With HSE06, we obtain for orthorhombic O4 Pa1 Rb3 (Cmmm, No. 65) a calculated energy gap of 3.9 eV.